Simulation summary

compound	space group	system	functional	remark	result
L21 YAg2In	-	-	r2SCAN + Boltzmann transport with electron-phonon scattering	this method missed its lab check	electron-phonon resistivity ρe-ph at T = 295 K 20.6 micro-ohm cm; phonon-limited electron mean free path at 295 K, calculated as ρλ divided by the phonon-limited resistivity 7.94 nm
CHFBr⁺ formation from gas-phase CHFBrI (e⁻ + CHFBrI → CHFBr⁺ + I + 2e⁻)	-	-	r2SCAN-D4//ωB97X-D3(BJ)	-	thermochemical threshold Eth(0 K) 10.36 eV
polar orthorhombic (Pca21) HfO2 with Si on 9.38% of the cation sites	-	stress-free, one quasi-random Hf29Si3O64 cell	DFT-LDA	not checked against measurements	ε∞ (mean) 5.02
H-Ge(100) surface (2×1, 1 H on each dimer atom)	-	etch step (*Ge)2(*GeH)GeH + HCl(g) → (*Ge)2(*GeH)GeCl + H2(g) (HCl replacing H), 1.28 nm² slab model	r2SCAN+rVV10	its k-points omit Γ, so the gap may be too wide	position of the slab's lowest empty electronic level after the step and loss of any gaseous product (vacuum level set to zero) -3.83 eV
hydroxylated α-Al2O3(0001), with 15.3 bridging OH per nm²	-	reaction O-H* + (O)2Hf(NEtMe)2* → (O)3Hf(NEtMe)* + HNEtMe (later ligand exchange; following O-H* + Hf(NEtMe)4 → O-Hf(NEtMe)3* + HNEtMe and then O-H* + O-Hf(NEtMe)3* → (O)2Hf(NEtMe)2* + HNEtMe; the grafted Hf is bonded to two O and one OH of the surface), 1.37 nm² cell	ωB97M-V//r2SCAN+rVV10	r2SCAN+rVV10 missed its lab check on barriers	forward activation energy 0.13 eV; barrier for the back reaction of the adsorbed products 1.09 eV; overall barrier height, largest energy difference between any state and a later, higher one, counting desorption 1.08 eV
zircon (ZrSiO4)	-	point defect Al_Zr, Δμi = 0 for all elements, relative to the elemental phases	r2SCAN with HSE06 band edges	not checked against measurements	formation energy for EF in the middle of the band gap 4.34 eV; most stable charge state with the Fermi level at midgap -1 e
isolated neutral Sb–Cs atom pair	-	lowest-energy electronic state found	scalar-relativistic r2SCAN	-	HOMO level at 1.4 Å separation -4.09 eV; HOMO level at 1.5 Å separation -4.09 eV; HOMO level at 1.6 Å separation -4.08 eV; HOMO level at 1.8 Å separation -4.02 eV; HOMO level at 2 Å separation -3.92 eV; HOMO level at 2.2 Å separation -3.80 eV
gas-phase reaction B(nBu)Cl2 → BHCl2 + C4H8	-	C4H8: 1-butene	ωB97M-V//PBE0-D3(BJ)	this method missed its lab check	ΔH^‡(298 K), single step 151.7 kJ mol⁻¹; Gibbs free energy of activation at 298 K and 1 bar (one step) 155 kJ mol⁻¹; Gibbs free energy of activation at 500 K and 1 bar (one step) 157 kJ mol⁻¹; Gibbs free energy of activation at 700 K and 1 bar (one step) 159 kJ mol⁻¹
rutile SnO2	P42/mnm	F on O's site next to a vacancy of Sn, charge -2, spin 1/2, about C1 symmetry, nucleus: Sn with 6 O at 2.03 to 2.07 Å, 3.95 Å from the atom with the most spin	r2SCAN on HSE06 geometries	-	∫(ρ↑ − ρ↓) dV over the atom's Voronoi cell 0.000 electrons
clean m-HfO2(-111)	-	Cl atom (in Cl4Si2; bonded to Si, and to Hf of the surface; one of 2 alike) of reacted Si2Cl6 (split into Cl4Si2 (on Hf and O) and 2 × Cl (on Hf)), adsorbed at a surface density of 0.76 × 10¹⁴ per cm²	PBEsol ΔSCF on r2SCAN+rVV10 geometries	not checked against measurements; other products may be lower	Cl 2p3/2 core-level shift (CLS) from the line of Cl bound to Si in gas-phase Si2Cl6 -0.71 eV
Si(111), with one F on each top Si atom	-	etch step (*Si)3Si• + CF4(g) → (*Si)3SiF + CF3(g) (the dangling bond taking F from CF4), 1.15 nm² cell	r2SCAN+rVV10	-	Si-F separation at the saddle point (bond formed in the reaction) 1.94 Å; fluorine-carbon distance in the transition-state geometry, for the bond that breaks 1.73 Å; lower bound on the magnitude of the transition-state imaginary frequency 627 cm^-1
I/Pt(111) with 3.7 I atoms nm⁻² adsorbed on the originally clean surface	-	A = 0.80 nm² per surface cell	r2SCAN+rVV10	from a provisional projection; r2SCAN+rVV10's magnetism here may be an artefact	average ICOHP(I–Pt) (added I at fcc site, bound to 3 Pt) -1.67 eV; average I-Pt bond order (ICOBI) for added I at an fcc hollow site bonded to 3 Pt 0.28
gaseous MgCl(OtBu)	-	-	PBE0-D3(BJ)	-	d_Mg-Cl (central atom-ligand bond) 2.176 Å; d_Mg-O (central atom-ligand bond) 1.751 Å; partial charge on the central Mg from IAO population analysis 1.68 e; QTAIM charge on the central Mg 1.73 e
beta-gallium oxide	-	point defect O_i, charge -1, spin 1/2, about Ci symmetry, nucleus: Ga with 5 O at 1.86 to 2.00 Å, 2.0 Å from the atom with the most spin, mean of 2 alike	PBEsol on HSE06 geometries	this charge is never the stable one; the isotropic part lacks core polarization	A_iso(⁶⁹Ga) -66.0 MHz; axial hyperfine coupling constant b of ⁶⁹Ga (with A∥ = a + 2b) -0.77 MHz
O-vacancy defect near the interface of an amorphous ZrO2 film on amorphous Al2O3	-	1.9 Å into the amorphous Al2O3 from interface 1, total charge +1, reaction: H in the O vacancy → the vacancy + H on a nearby anion	r2SCAN meta-GGA	one path at one site in one model; the reactants have a lower arrangement; the products have a lower arrangement; not checked against measurements	reaction energy, ΔE 1.12 eV
asymmetric 61.9° grain boundary (1 -5 5)/(-7 -1 1) (Σ17) in L12 Al3Li	-	-	r2SCAN meta-GGA	not checked against measurements; sensitive to the k-points	interfacial energy of the grain boundary 0.46 J/m2
Ba-alloyed SrTiO3 perovskite with 1 Ba on the Sr sublattice per 4 formula units	-	(001) film clamped to the lattice of SrRuO3, space group Pm, pseudocubic axes a ≤ b	r2SCAN+rVV10	not checked against measurements; for one orientation of the dopants; omits the quantum motion that keeps real SrTiO3 non-polar; includes local shifts around the defects	mean Ti polar displacement along the a axis 0.022 Å; mean polar displacement Δ_Ti along b 0.022 Å; polar displacement parallel to c averaged over titanium sites 0.086 Å
CH2OH on Si-terminated hexagonal MoSi2(10-11)	-	-	r2SCAN+rVV10//rev-vdW-DF2	the same calculation in rev-vdW-DF2 missed its lab check; the surface itself rearranges	formation energy relative to CH4(g), H2O(g) and H2(g) 0.72 eV
shorted capacitor of polar (Pca21) Hf0.5Zr0.5O2 (001) on Ti-ended TiN(111) and under W(110)	-	8 cation planes thick, ordered alloy, rock-salt TiN and bcc W strained to fit the film, abrupt single-domain model, polarization counted from cubic fluorite, polarized toward the top interface, at the interface that the polarization points toward	r2SCAN+rVV10	not checked against measurements	interfacial separation (outermost film cations to first electrode plane) 2.54 Å; buckling of the first electrode layer 0.33 Å; QTAIM charge per unit area on the closer half of the electrode -0.23 e/nm²; mean Bader charge on the outermost oxygen atoms of the film -1.26 e; Δz_max of the film's O beyond its outermost cations 0.87 Å
gaseous SnCl3(PH3)	-	name: trichloro(phosphine)tin	ωB97M-V//ωB97X-D3(BJ)	not checked against measurements	AEA to a weakly bound anionic complex of fragments 4.13 eV
gaseous MnMe(CO)	-	name: carbonyl(methyl)manganese	CCSD(T)//ωB97X-D3(BJ)	not checked against measurements; spin-contaminated	vertical electron detachment energy of the anion 0.74 eV
w-GaN:B with B at 25% of cation sites	-	zero external stress, single Ga36B12N48 SQS cell, concerted ferroelectric switching via layered hexagonal geometry	r2SCAN+rVV10	this method missed its lab check; real films switch at far lower fields	intrinsic coercive field for forward switching, from the steepest slope of the energy path 29.1 MV/cm; backward intrinsic coercive field (maximum-slope estimate from the switching path) 31.6 MV/cm
amorphous 1:3:2 indium-gallium-zinc oxide	-	O atom (bonded to 1 Ga and 2 Zn; 2.63 Å from the defect) at an O vacancy holding one H (charge -1; as H on metal; the missing O was bonded to 3 Ga; nearest metals Ga at 1.6 Å, Ga at 1.8 Å, Ga at 2.1 Å, Ga at 3.4 Å and Ga at 3.6 Å)	r2SCAN meta-GGA	not checked against measurements; a learned potential made the glass; metals trap two of the electrons, and in HSE06 such forms are almost never as stable as charge +1; without the cell's charged background, about 0.2 eV higher per unit of positive charge; with the core hole its sign may differ	initial-state contribution to the O 1s binding energy shift from the average over O atoms in the defect-free film -0.84 eV; ΔEB(O 1s, initial state) with respect to the same site in the defect-free cell -0.12 eV
clean GaN(0001)-2×2 with Ga adatoms	-	band of the antisymmetric stretch of H bonded to two Ga (mixed with the symmetric stretch of H bonded to two Ga; one mode per cell) at the reacting site after the step H2(g) → H* + H* (at an adatom and the nearest rest atom (bare Ga and bare Ga)), A_cell = 1.0 nm²	r2SCAN+rVV10	the product may have lower forms	weight of the assigned motion in the band 51 %